1. wurtzite-type Al0.67Sc0.33N with gallium substituted on 8.33% of the cation sites, (0001) film, equibiaxial strain +3%, one SQS realization (Al28Sc16Ga4N48), single polarization domain: r2SCAN+rVV10 clamped-ion piezoelectric constant e33 -0.31 C/m², internal-strain part of the piezoelectric constant e33 3.92 C/m², clamped-ion elastic constant C33 329 GPa
2. the gas-phase reaction [GaH2F]2 → 2 GaH2F: ωB97M(2)//PBE0-D3(BJ) (remark: not checked against measurements) dissociation enthalpy at 298 K 161.2 kJ/mol
3. one Sb atom on free-standing pristine graphene, where it lands, in a periodic sheet of 72 atoms: r2SCAN+rVV10 work function (on the atom's side) 4.31 eV
4. theta-Al2O3 (-201) slab model (space group C2/m, 4 cation layers, no substrate), clean slab, indexed to a 11.8 × 2.9 × 5.6 Å bulk cell: r2SCAN on r2SCAN+rVV10 geometries (remark: not checked against measurements) energy of the crystal that it was cut from relative to the bulk α (corundum, R-3c) phase 54.6 meV per cation
5. two-atom system of uncharged Mg and Cd in free space, most stable electronic state found: scalar-relativistic r2SCAN energy of the next electron configuration found above the lowest (1.8 Å apart) 0.07 eV, energy of the next electron configuration found above the lowest (2 Å apart) 0.34 eV, energy of the next electron configuration found above the lowest (2.2 Å apart) 0.62 eV, energy of the next electron configuration found above the lowest (2.4 Å apart) 0.89 eV
6. Ru(0001)/m-ZrO2(001) (P21/c)/Ru(0001) capacitor under short-circuit boundary conditions, 8 cation planes thick, clamped to the polar phase's lattice, twofold axis a along the polar phase's long axis, hcp Ru strained to fit the film, abrupt single-domain model: HSE06 band edges on the r2SCAN+rVV10 line-up (remark: this method missed its lab check; the electrode is strained by up to 5.5%) electron barrier (mean of both interfaces) 1.52 eV, hole barrier (mean of both interfaces) 3.76 eV
7. OSiO* dissociation to SiO* + O* on the RhAl(110) surface exposing both Al and Rh: rev-vdW-DF2 (remark: not checked against measurements) reaction energy (each species adsorbed separately) 0.43 eV
8. gas-phase reaction AlMe2Ph → AlMe2 + Ph: ωB97M-V//PBE0-D3(BJ) in PySCF (remark: not checked against measurements) bond dissociation enthalpy at 298 K 402.5 kJ/mol
9. aqueous Nb-O scission with HF2⁻ as the etching species (NbO(OH)2-ONbO(OH)2 cluster for Nb2O5), 3 additional explicit water molecules, 1 M etchant, pathway in which the metal first binds the incoming group: PBE0-D3(BJ)/SMD//B3LYP-D4 (remark: this method missed its lab check; the metal has fewer neighbors than in many solids, so may react far more easily than its film; the metal may hold too few waters; ωB97M-V's barriers on metals are below measured ones; forms with a further bridge, which can be much lower, were left out) Gibbs energy barrier at 25 °C (largest rise from the reactants or any minimum reached first) 32.5 kJ/mol, log10 of the Eyring rate per bond in s⁻¹ (25 °C, 1 mol/L of etchant) 7.1
10. elementary step SiCl* + H* → HCl* + Si* on Mo3Si(110) with Si termination: harmonic transition-state theory on optB88-vdW//rev-vdW-DF2 (remark: the same calculation in rev-vdW-DF2 missed its lab check on barriers; only an estimate, as no saddle converged) log10 of the forward rate constant in s⁻¹ (200 °C, per site at unit coverages) 2.7, log10 of the forward rate constant in s⁻¹ (300 °C, per site at unit coverages) 4.6, log10 of the forward rate constant in s⁻¹ (400 °C, per site at unit coverages) 6.0, log10 of the backward rate constant in s⁻¹ (300 °C, per site at unit coverages) 10.0
11. bare monoclinic HfO2(001), ordered monolayer of the carboxylic acid C9H18O2 (R-COOH → RCOO* + H*, R = octyl, H* on a surface anion), 3.79 molecules per nm², 1 per cell: optB88-vdW on rev-vdW-DF2 geometries (remark: this kind of calculation missed its lab check; such changes were mostly too negative; includes a rearrangement of the surface) change in work function on coating (the step in the vacuum level, with no band bending) -1.94 eV
12. Ir/Ir(111), single adatom at a B-type step with alternating Ir and Zn edge atoms: RPBE (remark: the adatom is metastable, as it's lower once it enters or rearranges the surface; the added element's arrangement is assumed) energy at the step's foot relative to the terrace -0.769 eV
13. one Ti atom replacing Hf in the TiN(111)/o-Hf0.5Zr0.5O2/TiN(111) structure with 5.6 added O per nm², interface 1, orthorhombic Hf0.5Zr0.5O2 side, 7.7 Å from the electrode's outermost atomic plane, site with 7 bonds to O, sheet density 6.3×10¹³ cm⁻²: hybrid DFT (HSE06) (remark: one site in one model; includes a false magnetism of the electrode) charge state at the electrode's Fermi level -1 e, number of Bader electrons that the electrode gains from the defect -0.39, length of the Ti atom's shortest bond, to O 2.03 Å, Bader charge of the Ti atom 2.11 e
14. RP-phase Sr2TiO4 co-doped with 2 K at the Sr site and 2 Ta at the Ti site per 4 f.u., lowest arrangement found, stress-free, space group P4mm, the ideal Ruddlesden-Popper cell's axes a ≤ b: DFT (LDA) (remark: not checked against measurements; functionals disagree on whether it's polar; the cell is polar, so this may be a frozen ferroelectric's response; its symmetry isn't settled; includes local shifts around the defects) ionic polarization from formal charges 3.3 μC/cm²
15. aqueous Si–N bond cleavage in Si(OH)3-NH2 (Si3N4 cluster model) by H2O with the assistance of H2SO4, associative mechanism, 3 additional explicit waters, preformed etchant complex at 1 mol/L: ωB97M-V/C-PCM//B3LYP-D4 (remark: this method missed its lab check) Gibbs energy of the product complex relative to the separated reactants (25 °C) -95.1 kJ/mol
16. atomic nitrogen (one atom) on a free-standing pristine two-layer sheet of hexagonal SiO2: rev-vdW-DF2 on r2SCAN+rVV10 geometries (remark: barely checked against measurements; a lower state that displaces an atom of the sheet isn't counted) binding energy (at its deepest site, against the free atom, positive if bound) 0.22 eV, energy relative to ½ N2 (at its deepest site) 4.90 eV
17. gaseous IrBr3, name: iridium tribromide: ωB97M-V//ωB97X-D3(BJ) electronic energy of the singlet relative to the triplet 0.17 eV, electronic energy of the quintet relative to the triplet 0.27 eV
18. zinc-blende BP (space group F-43m), interstitial N, charge +1, no free-carrier scattering: r2SCAN + T-matrix and Boltzmann transport (remark: this method missed its lab check on dopants that give free carriers) lattice thermal conductivity at 300 K (1e17 defects/cm³) 471 W/(m K), lattice thermal conductivity at 300 K (1e18 defects/cm³) 455 W/(m K), lattice thermal conductivity at 300 K (1e19 defects/cm³) 365 W/(m K), lattice thermal conductivity at 300 K (1e20 defects/cm³) 189 W/(m K), lattice thermal conductivity at 300 K (1e21 defects/cm³) 70.5 W/(m K)
19. two-atom system of uncharged I and Pt in free space, most stable electronic state found, E = 0 for the dissociated atoms: scalar-relativistic r2SCAN (remark: not checked against measurements) interaction energy (0.9 Å apart) 529.3 eV, interaction energy (1 Å apart) 335.1 eV, interaction energy (1.1 Å apart) 213.1 eV
20. V_Cu in a-Cu50Ta50, mean across local environments, one per site: RPBE on r2SCAN geometries (remark: not checked against measurements; a learned potential made the glass; only 2 sites gave a value; sites were chosen for an easy hop of the host's atom) barrier for a neighbouring Cu atom to hop in 0.59 eV
21. two-atom system of uncharged Xe and Ir in free space, spin-polarized (unrestricted), lowest state found: scalar-relativistic r2SCAN net number of unpaired spins (1.5 Å apart) 1, net number of unpaired spins (1.6 Å apart) 1, net number of unpaired spins (1.8 Å apart) 1, net number of unpaired spins (2 Å apart) 1, net number of unpaired spins (2.2 Å apart) 1, net number of unpaired spins (2.4 Å apart) 1
22. gas-phase ion-pair formation e⁻ + IrCp(CO)(NH3) → Ir(CO)(NH3)⁺ + Cp⁻ + e⁻: ωB97M-V//ωB97X-D3(BJ) (remark: not checked against measurements) thermochemical threshold energy at 0 K 8.51 eV
23. Rh-for-Ti substitution in amorphous TiSi, mean across local environments, one per site: PBEsol on r2SCAN geometries (remark: not checked against measurements; a learned potential made the glass; some hops differ from the host atom's; some hops don't start from their lowest state; sites were chosen for an easy hop of the host's atom) binding energy to a neighbouring Ti vacancy (positive if they attract) -0.08 eV, activation energy of the vacancy hop relative to Ti's own (barrier difference less binding) -0.04 eV
24. gaseous CHBr, name: bromomethylene: ωB97M-V//ωB97X-D3(BJ) (remark: a ground state's spin is unsure) change in the cation's energy on relaxing from the neutral's geometry -0.62 eV, change in the anion's energy on relaxing from the neutral's geometry -0.26 eV
25. electron-induced heterolytic cleavage CoHF → CoF⁺ + H⁻ in the gas phase: ωB97M-V//ωB97X-D3(BJ) (remark: not checked against measurements) thermochemical threshold energy at 0 K 10.82 eV
26. amorphous In-Ga-Zn oxide (In:Ga:Zn = 5:1:3), O atom (bonded to 4 In; 2.70 Å from the defect) at interstitial H (charge -1; as H on metal; nearest metals In at 1.8 Å, In at 2.1 Å, Zn at 2.3 Å, In at 3.2 Å and In at 3.3 Å): DFT (r2SCAN) (remark: such values missed their lab check; a learned potential made the glass; usually not the lowest form at this charge; includes a lasting rearrangement of the glass) quadrupole coupling C_Q of ¹⁷O 3.12 MHz, field-gradient asymmetry η 0.76
27. Hf2Pd (space group I4/mmm), r2SCAN structure: HSE06 + Boltzmann transport with a constant relaxation time (remark: the same calculation in r2SCAN missed its lab check on Hall coefficients for a constant mean free path) ordinary weak-field Hall coefficient at 295 K (negative if electron-like) (field along a) 2.26 ×10⁻¹⁰ m³/C, ordinary weak-field Hall coefficient at 295 K (negative if electron-like) (field along c) -1.58 ×10⁻¹⁰ m³/C, ordinary weak-field Hall coefficient at 295 K (negative if electron-like) (averaged over directions) 0.981 ×10⁻¹⁰ m³/C
28. In-Ga-Zn oxide (amorphous, 4:2:3 metal atomic ratio), Zn atom (bonded to 4 O; 2.56 Å from the defect) at interstitial H (charge +1; as a hydroxyl; nearest metals Zn at 2.2 Å, Zn at 2.6 Å, In at 2.6 Å, In at 2.7 Å and In at 2.8 Å): HSE06 on r2SCAN geometries (remark: such values missed their lab check; a learned potential made the glass) quadrupole coupling C_Q of ⁶⁷Zn 19.9 MHz
29. adsorbed layer of atomic nitrogen on NiSi(010) (Ni/Si-terminated, cell axes b < a < c), surface cell area 1.16 nm²: r2SCAN+rVV10//rev-vdW-DF2 (remark: not checked against measurements; the surface itself rearranges; the program warned about an electronic state) mean formation energy per adsorbate (15.6 per nm², against N2(g)) -0.48 eV
30. silicon (100) surface (2×1) whose dimers each carry one hydrogen atom and one OH group, with all the groups on the same side of the row, Sn atom (in C6H19N3Sn; bonded to 3 N, and to Si of the surface) of reacted Sn(NMe2)4 (split into C6H19N3Sn (with H from the slab, on Si) and C2H6N (on Si)), areal coverage of 0.85 per square nanometer: PBEsol ΔSCF on r2SCAN+rVV10 geometries (remark: its lab check passed, but had no case like this; its calibration, in a metal, may not carry over; other products may be lower) core-level Sn 3d5/2 binding energy (from the vacuum level of the adsorbate-free surface, calibrated to one measured line) 490.85 eV
31. InGaZnO4 (space group P2/m), interstitial H next to interstitial O, Ga and Zn ordered in rows, charge +1, C1 symmetry, atom: the defect's O, with 1 O, 1 Ga and 1 In as neighbours: DFT (r2SCAN) on-site force constant (stiffest axis, with all other atoms held) 30.1 eV/Å², on-site force constant (middle axis, with all other atoms held) 20.9 eV/Å², on-site force constant (softest axis, with all other atoms held) 2.46 eV/Å²
32. borophosphosilicate glass with a 3:2:14 molar ratio of boron to phosphorus to silicon (model composition Si28B6P4O75), one CH4 molecule, transition state at the bottleneck of one simulation cell, in a ring of 4 Si, 1 B, 2 P and 7 O atoms, centered 1.94 Å from the nearest atom of the unperturbed glass, shortest contact H–O 2.14 Å: r2SCAN+rVV10 (remark: the glass is a bond-switching model) harmonic wavenumber of the guest with the glass held still (13th highest mode) 370 cm-1, harmonic wavenumber of the guest with the glass held still (14th highest mode) 300 cm-1